Calculated properties

## Rb2CuAuCl6 (I4/mmm)
HSEsol results
formation enthalpy: -1.18 eV atom⁻¹

## Li4Ag2F11 (Amm2)
DFT-r2SCAN results
formation enthalpy: -2.04 eV atom⁻¹

## Mg3Fe2O8H4 (P-3m1, #164)
r2SCAN+rVV10 results
cell volume per atom: 9.3 Å3/atom

## Rb2P3 (Fmmm, #69)
DFT-r2SCAN results
r2SCAN electronic dielectric constant: 4.35